Simulation summary

[HSE] B4SbAsP2 (Pm), +1.5% shear strain between [010] and [001]: mean nearest-neighbor separation = 2.003 angstrom, smallest first-neighbour distance of phosphorus = 1.917 angstrom, longest P bond length in the first coordination shell = 2.022 angstrom
[r²SCAN] TiWO5 (titanium tungsten oxide) (Amm2, no. 38), under biaxial strain of -2% in the (010) plane: a-axis lattice constant = 3.687 angstrom, unit-cell edge length b = 3.844 angstrom, c lattice constant = 12.47 angstrom, density = 5.859 g cm⁻³, mean nearest-neighbor separation = 1.868 angstrom, smallest first-neighbour distance of titanium = 1.846 angstrom
[r²SCAN] CoPtTi2Si4 (cobalt platinum titanium silicide) (Pm, no. 6): average Ti-site bond length (10 nearest neighbors) = 2.743 angstrom
[r²SCAN] V4CoNi3Si4 (vanadium cobalt nickel silicide) (Pmm2, no. 25), at a pressure of 4 GPa: a-axis lattice constant = 3.778 angstrom, unit-cell edge length b = 3.783 angstrom, c lattice constant = 11.00 angstrom, density = 5.822 g cm⁻³, mean nearest-neighbor separation = 2.295 angstrom, smallest first-neighbour distance of vanadium = 2.275 angstrom
[MACE-MPA-0 (machine-learned potential)] BaLi2Al intermetallic (Cmcm, no. 63) (remark: without LO-TO splitting): highest phonon wavenumber at q = 0 (without LO–TO splitting) = 333 1/cm
[evGW0@r2SCAN] CuHg2AlSe4 (copper mercury aluminum selenide) (I-42m, no. 121): calculated VBM–CBM gap = 0.45 eV
[HSE06+D3(BJ)] SbOI3 (C2/m, no. 12): calculated VBM–CBM gap = 0.00 eV
[GGA-PBEsol] YTaBi2O8 (yttrium tantalum bismuth oxide) (Immm, no. 71): K0 = 151 GPa
[r²SCAN] Sr2Ni4Si3 (strontium nickel silicide) (I-4m2, no. 119), lattice parameters set to Sr2Pt4Si3 values (remark: doubtful): density of electronic states g(E) within roughly 0.2 eV on either side of the Fermi level = 0.595 states/eV per atom
[optB88-vdW] SnBiTe3 (P21/m): formation energy from the elements = -0.19 eV/atom
[AM05] Li3PSe4 (Pmn21): effective mass of electrons = 0.69 m₀
[r²SCAN] ScPbIO6 (P312): Debye temperature ΘD from the average sound velocity = 347.6 K
[optPBE-vdW] Fe6PtPd intermetallic (Cm, no. 8): density of electronic states g(E) within roughly 0.4 eV on either side of the Fermi level = 1.231 states/eV per atom, near-EF spin polarization = -35.25 %, largest single-site spin moment (m_max) = 2.604 μ_B
[PET-OMat-S (machine-learned potential)] Ga2AlN2P (P3m1), at 15 GPa: cell volume per atom = 12.7 Å³/atom
[vdW-DF-C09] Ru9O10 (ruthenium oxide) (P-1, no. 2): density of electronic states g(E) within roughly 0.4 eV on either side of the Fermi level = 0.812 states/eV per atom
[GGA-PBEsol] ordered Zr0.875Ti0.125Si (Cm, no. 8): formation energy from the elements = -0.99 eV/atom
[r²SCAN] SnGe4Pb (P3m1): formation energy from the elements = 0.14 eV/atom
[r2SCAN+D3(BJ)] ordered Hf0.5Zr0.25Ti0.25Se2 (P2, no. 3), under biaxial strain of -0.8% in the (100) plane: total energy per atom referenced to zero strain = 1.625 meV per atom, mean in-plane stress σ∥ (positive = tensile) = -1.227 GPa
[HSE] Ag5Li3 intermetallic (P4/mmm, no. 123): calculated VBM–CBM gap = 0.00 eV
[TM] Fe2Co intermetallic (P-3m1, no. 164), under biaxial strain of +2.4% in the (0001) plane: density of electronic states g(E) within roughly 0.2 eV on either side of the Fermi level = 0.502 states/eV per atom, average vF = 4.991 10⁵ m/s, near-EF spin polarization = -38.47 %, largest single-site spin moment (m_max) = 2.571 μ_B
[r2SCAN+D3(BJ)-ATM] Sn2Zn3Te2O3 (P1, no. 1): cell volume per atom = 20.6 Å³/atom
[PET-OMat-S (machine-learned potential)] NbVPd10 intermetallic (C2/m, no. 12): lowest zone-center optical phonon frequency (negative if imaginary) = 67.86 1/cm
[HSE06+D3] PS2 (C2/m): average P-site bond length (5 nearest neighbors) = 2.390 angstrom
[r²SCAN] BaYMn2O6 (barium yttrium manganese oxide) (P4/mmm, no. 123): density of electronic states g(E) within roughly 0.2 eV on either side of the Fermi level = 0.104 states/eV per atom, near-EF spin polarization = 100 %, largest single-site spin moment (m_max) = 3.298 μ_B
[GGA-PBEsol] inverse perovskite Sr3GeO (Pnma, no. 62): calculated minimum direct energy gap = 0.299 eV
[BLYP] MgCdZnTe3 (magnesium cadmium zinc telluride) (P63mc, no. 186): formation energy from the elements = -0.68 eV/atom
[HSE] CsNaZn3O4 (cesium sodium zinc oxide) (Cm, no. 8): calculated minimum direct energy gap = 3.091 eV
[DSH] C6H8B2Te4 (P-1): calculated minimum direct energy gap = 3.276 eV
[GGA-PBEsol] Pb3Hg5S7Se (P3m1): calculated VBM–CBM gap = 0.00 eV
[r2SCAN-L] AgAl intermetallic (P213, no. 198): density of electronic states g(E) within roughly 0.2 eV on either side of the Fermi level = 0.214 states/eV per atom
[BEEF-vdW] Ti4CdC3 (titanium cadmium carbide) (P63/mmc, no. 194): density of electronic states g(E) within roughly 0.4 eV on either side of the Fermi level = 0.418 states/eV per atom
[MVS] Sc4Ti2N (scandium titanium nitride) (I4/mmm, no. 139): density of electronic states g(E) within roughly 0.2 eV on either side of the Fermi level = 0.900 states/eV per atom, near-EF spin polarization = -23.86 %, largest single-site spin moment (m_max) = 1.421 μ_B